{"formula": "hexagonal ordered W0.5Mo0.5S2", "sg": "P-6m2", "case": "temperature: 300, mass of: W, mass: 96.0", "xc": "Boltzmann equation in r²SCAN+rVV10, with W's mass set to 96", "wave-like tunneling fraction of the lattice thermal conductivity at 300 K from the Boltzmann transport equation in r2SCAN with the mass of one element altered [%]": 0.04, "four-phonon scattering fraction for heat-carrying modes at 300 K from the Boltzmann transport equation with r2SCAN and an altered atomic mass for one element [%]": 2.0, "phonon mean free path at 50% cumulative lattice thermal conductivity at 300 K (BTE, r2SCAN, one element's mass changed) [nm]": 186.3, "κL along a at 300 K (BTE, r2SCAN, one element's mass modified) [W/mK]": 117.41, "κl,b (300 K, BTE, r2SCAN, mass substitution on one element) [W/mK]": 117.41, "κph ∥ c (300 K, phonon BTE, DFT-r2SCAN, modified mass for one element) [W/mK]": 3.16}
{"formula": "tetragonal ordered Mg0.25Zn0.75S", "sg": "I-42m", "case": "temperature: 300, mass of: Zn, mass: 141.8", "xc": "Boltzmann equation in r²SCAN+rVV10, with Zn's mass set to 141.8", "wave-like tunneling fraction of the lattice thermal conductivity at 300 K from the Boltzmann transport equation in r2SCAN with the mass of one element altered [%]": 0.80, "four-phonon scattering fraction for heat-carrying modes at 300 K from the Boltzmann transport equation with r2SCAN and an altered atomic mass for one element [%]": 13.8, "phonon mean free path at 50% cumulative lattice thermal conductivity at 300 K (BTE, r2SCAN, one element's mass changed) [nm]": 241.8, "κL along a at 300 K (BTE, r2SCAN, one element's mass modified) [W/mK]": 13.89, "κl,b (300 K, BTE, r2SCAN, mass substitution on one element) [W/mK]": 13.89, "κph ∥ c (300 K, phonon BTE, DFT-r2SCAN, modified mass for one element) [W/mK]": 13.72}
{"formula": "Hg2CdZnS4", "sg": "I-42m", "case": "temperature: 300, mass of: S, mass: 79.0", "xc": "Boltzmann equation in r²SCAN+rVV10, with S's mass set to 79", "wave-like tunneling fraction of the lattice thermal conductivity at 300 K from the Boltzmann transport equation in r2SCAN with the mass of one element altered [%]": 13.40, "four-phonon scattering fraction for heat-carrying modes at 300 K from the Boltzmann transport equation with r2SCAN and an altered atomic mass for one element [%]": 38.5, "phonon mean free path at 50% cumulative lattice thermal conductivity at 300 K (BTE, r2SCAN, one element's mass changed) [nm]": 6.8, "κL along a at 300 K (BTE, r2SCAN, one element's mass modified) [W/mK]": 1.08, "κl,b (300 K, BTE, r2SCAN, mass substitution on one element) [W/mK]": 1.08, "κph ∥ c (300 K, phonon BTE, DFT-r2SCAN, modified mass for one element) [W/mK]": 0.64}
{"formula": "hexagonal Y2Sc4O9", "sg": "P63cm", "case": "temperature: 300, mass of: Y, mass: 45.0", "xc": "Boltzmann equation in r²SCAN, with Y's mass set to 45", "wave-like tunneling fraction of the lattice thermal conductivity at 300 K from the Boltzmann transport equation in r2SCAN with the mass of one element altered [%]": 10.66, "four-phonon scattering fraction for heat-carrying modes at 300 K from the Boltzmann transport equation with r2SCAN and an altered atomic mass for one element [%]": 6.7, "phonon mean free path at 50% cumulative lattice thermal conductivity at 300 K (BTE, r2SCAN, one element's mass changed) [nm]": 32.3, "κL along a at 300 K (BTE, r2SCAN, one element's mass modified) [W/mK]": 8.75, "κl,b (300 K, BTE, r2SCAN, mass substitution on one element) [W/mK]": 8.75, "κph ∥ c (300 K, phonon BTE, DFT-r2SCAN, modified mass for one element) [W/mK]": 7.70}
{"formula": "La2GaAlO6", "sg": "R-3", "case": "temperature: 300, mass of: Ga, mass: 27.0", "xc": "Boltzmann equation in r²SCAN, with Ga's mass set to 27", "wave-like tunneling fraction of the lattice thermal conductivity at 300 K from the Boltzmann transport equation in r2SCAN with the mass of one element altered [%]": 12.97, "four-phonon scattering fraction for heat-carrying modes at 300 K from the Boltzmann transport equation with r2SCAN and an altered atomic mass for one element [%]": 13.7, "phonon mean free path at 50% cumulative lattice thermal conductivity at 300 K (BTE, r2SCAN, one element's mass changed) [nm]": 2.7, "κL along a at 300 K (BTE, r2SCAN, one element's mass modified) [W/mK]": 4.84, "κl,b (300 K, BTE, r2SCAN, mass substitution on one element) [W/mK]": 4.84, "κph ∥ c (300 K, phonon BTE, DFT-r2SCAN, modified mass for one element) [W/mK]": 6.37}
{"formula": "tetragonal Li2AuTaTe4", "sg": "P-42m", "case": "temperature: 300, mass of: Au, mass: 63.5", "xc": "Boltzmann equation in r²SCAN, with Au's mass set to 63.5", "wave-like tunneling fraction of the lattice thermal conductivity at 300 K from the Boltzmann transport equation in r2SCAN with the mass of one element altered [%]": 2.22, "four-phonon scattering fraction for heat-carrying modes at 300 K from the Boltzmann transport equation with r2SCAN and an altered atomic mass for one element [%]": 38.4, "phonon mean free path at 50% cumulative lattice thermal conductivity at 300 K (BTE, r2SCAN, one element's mass changed) [nm]": 91.8, "κL along a at 300 K (BTE, r2SCAN, one element's mass modified) [W/mK]": 1.58, "κl,b (300 K, BTE, r2SCAN, mass substitution on one element) [W/mK]": 1.58, "κph ∥ c (300 K, phonon BTE, DFT-r2SCAN, modified mass for one element) [W/mK]": 3.83}
{"formula": "InAl3Sb4", "sg": "P-43m", "case": "temperature: 300, mass of: In, mass: 27.0", "xc": "Boltzmann equation in r²SCAN+rVV10, with In's mass set to 27", "wave-like tunneling fraction of the lattice thermal conductivity at 300 K from the Boltzmann transport equation in r2SCAN with the mass of one element altered [%]": 0.54, "four-phonon scattering fraction for heat-carrying modes at 300 K from the Boltzmann transport equation with r2SCAN and an altered atomic mass for one element [%]": 20.2, "phonon mean free path at 50% cumulative lattice thermal conductivity at 300 K (BTE, r2SCAN, one element's mass changed) [nm]": 331.6, "κL along a at 300 K (BTE, r2SCAN, one element's mass modified) [W/mK]": 34.79, "κl,b (300 K, BTE, r2SCAN, mass substitution on one element) [W/mK]": 34.79, "κph ∥ c (300 K, phonon BTE, DFT-r2SCAN, modified mass for one element) [W/mK]": 34.79}
{"formula": "SnAs2", "sg": "Pbam", "case": "temperature: 300, mass of: Sn, mass: 75.0", "xc": "Boltzmann equation in r²SCAN+rVV10, with Sn's mass set to 75", "wave-like tunneling fraction of the lattice thermal conductivity at 300 K from the Boltzmann transport equation in r2SCAN with the mass of one element altered [%]": 0.91, "four-phonon scattering fraction for heat-carrying modes at 300 K from the Boltzmann transport equation with r2SCAN and an altered atomic mass for one element [%]": 9.5, "phonon mean free path at 50% cumulative lattice thermal conductivity at 300 K (BTE, r2SCAN, one element's mass changed) [nm]": 47.6, "κL along a at 300 K (BTE, r2SCAN, one element's mass modified) [W/mK]": 2.41, "κl,b (300 K, BTE, r2SCAN, mass substitution on one element) [W/mK]": 1.06, "κph ∥ c (300 K, phonon BTE, DFT-r2SCAN, modified mass for one element) [W/mK]": 17.94}